trigonal NaPbYCl<sub>6</sub> in P-31c, #163 | r²SCAN shifted to the HSE06 gap with spin–orbit coupling | static refractive index n(0): 1.85 | ε<sub>∞</sub>: 3.41 | index of refraction at 589 nm: 1.90 | long-wavelength birefringence: 0.017 | double refraction for 589 nm light: 0.017 | Abbe coefficient: 23